Computed values

Q: What does DFT (LDA) give for ordered In0.5Al0.5N (100) (Pna21) (8.6 Å thick film) (remark: doubtful: it includes the strain energy of another functional's geometry)?
A: The surface energy γ is 1.98 J m-2.

Task: estimate the DFT-r2SCAN result for a Bi substitutional on Sr (BiSr) (5-fold site) in O7 Sn2 Sr3 (Cmcm) (1 out of 6).
Answer: a 20.63 Å, unit cell dimension b 5.964 Å, unit cell dimension c 5.797 Å, ⟨d⟩ from the doped site to its 5 NNs 2.336 Å and relative change in volume per atom 4.640 %

Task: estimate the DFT-r2SCAN result for the (11-20) surface of NaYSSe (R3m) (8.0 Å film).
Answer: VBM depth below vacuum 5.16 eV

Task: estimate the WC result for Ge1 Mn2 (P63/mmc).
Answer: DOS within ~0.4 eV of EF 0.919 states/eV per atom, spin polarisation near the Fermi level -20.55 % and largest local magnetic moment (spin contribution) 2.589 Bohr magnetons

Q: What does DFT-PBEsol give for Mg4 Ni1 O5 (C2/m) (remark: without LO-TO splitting)?
A: The highest-frequency Γ mode without LO–TO splitting is 571 cm-1.

Q: What does DFT-HSE06 give for Ba1 Na2 Se4 Si1 (I-42m)?
A: The calculated widest gap in the density of states around EF is 3.173 eV and the calculated gap between the highest occupied and lowest unoccupied levels is 3.173 eV.

Task: estimate the PET-MAD-S 1.6 (machine-learned potential) result for a Mg substitutional on Ag (MgAg) in Ag1 La4 Zn3 (P4/mmm) (1 out of 4).
Answer: substitution energy 0.36 eV

Task: estimate the PBEsol+DMFT result for Ag1 Ni2 Te3 (P-3m1).
Answer: largest long-lived d-shell local moment in the paramagnetic state 0.057 Bohr magnetons and maximum short-time (τ = 0) d-shell moment 1.012 Bohr magnetons

Q: What does r2SCAN+rVV10 give for the (001) surface of Co8Al (I4/mmm) (7.0 Å film)?
A: The DOS within ~0.2 eV of EF is 0.698 states/eV per atom, the spin polarisation near the Fermi level is -47.53 % and the largest local magnetic moment (spin contribution) is 1.968 Bohr magnetons.

Q: What does DFT-HSE06 give for a neutral Pt vacancy (site 2 of 4) in Sc2Pt9Zn (P4/mmm) (24-atom cell, from the pure elements) (remark: doubtful: it includes the strain energy of another functional's geometry)?
A: The energy of formation is 1.95 eV.

Task: estimate the DFT-r2SCAN result for Ga2 Hf1 Pd3 (P-3m1).
Answer: DOS within ~0.4 eV of EF 0.424 states/eV per atom

Task: estimate the DFT-HSE06 result for Al1 As4 Ga5 P2 (P3m1).
Answer: calculated widest gap in the density of states around EF 1.567 eV and calculated gap between the highest occupied and lowest unoccupied levels 1.567 eV

Task: estimate the HSE03 result for an Y substitutional on Ba (YBa) (site 1 of 2) in Ba3 Ir2 O9 Sc1 (P-3m1) (1 out of 6) (remark: doubtful).
Answer: total spin moment ms of the cell 3 Bohr magnetons and largest local magnetic moment (spin contribution) 1.006 Bohr magnetons

Task: estimate the DFT-HSE06 result for the (100) surface of HfMoN2 (Pnma) (8.1 Å film) (remark: doubtful: the cell's symmetry or starting geometry may have kept it from a lower structure).
Answer: vacuum work function 4.50 eV

Task: estimate the DFT-r2SCAN result for Pt1 Sb1 Te1 (001) (P213) (9.8 Å thick film).
Answer: DOS within ~0.2 eV of EF 0.382 states/eV per atom

Task: estimate the r2SCAN+D3(BJ) result for Au1 Mg1 Sb1 (110) (F-43m) (13.7 Å thick film).
Answer: vacuum work function 4.00 eV

Q: What does r2SCAN+SOC give for a neutral vacancy on the Cu sublattice (VCu) in Cu2 La1 Ni3 (P6/mmm) (relative to the pure elements, supercell of 36 atoms) (remark: doubtful: it includes the strain energy of another functional's geometry)?
A: The energy of formation is 0.81 eV.

Q: What does r2SCAN+rVV10 give for Fe substituting for Ti in 1T-TiS2 (P-3m1) (25% Fe)?
A: The total spin moment ms of the cell is 4.043 Bohr magnetons and the largest local magnetic moment (spin contribution) is 3.357 Bohr magnetons.

Task: estimate the DFT-PBEsol result for Al1 Ga3 La2 Y2 (P-4m2).
Answer: DOS within ~0.4 eV of EF 0.519 states/eV per atom and E_mix (ref. LaYAl2 and LaYGa2, both Fm-3m) 5.310 meV per atom

Task: estimate the SevenNet-l3i5 (machine-learned potential) result for F6 Na1 Rh1 (Fm-3m).
Answer: lowest zone-center optical phonon frequency (negative if imaginary) -29.69 cm-1

Task: estimate the DFT-PBEsol result for Al1 Ca1 Pt1 Sr1 (11-20) (R3m) (12.9 Å thick film).
Answer: calculated band gap Eg 0.00 eV

Q: What does DFT-r2SCAN give for the (001) surface of CaLa2Zn (Immm) (6.1 Å film) (remark: doubtful)?
A: The DOS within ~0.2 eV of EF is 1.547 states/eV per atom.

Task: estimate the SevenNet-0 (machine-learned potential) result for Hf1 Mg2 N6 Zr3 (C2/m).
Answer: GH 104.9 GPa, VRH Young's modulus 267.6 GPa, ν (Hill average) 0.275, polycrystalline longitudinal elastic wave velocity vl 7.018 km s⁻¹, shear sound speed (polycrystalline) 3.908 km s⁻¹ and elastic Debye temperature θD 569.4 K

Q: What does DFT-HSE06 give for Cd substituting for Cr in C15 NbCr2 (Fd-3m) (1 in 16)?
A: The substitution energy is 0.87 eV.